Calculated properties

SCAN+rVV10 run on rhombohedral Cl1 H3 O1 in R3m (remark: doubtful: it relaxed to a cell whose proportions differ from the given one's by over 8%) finished: mean atomic volume = 11 Å³/atom
r2SCAN-L run on tetragonal Cd1 N2 Pb1 in I-42d finished: mean atomic volume = 17 Å³/atom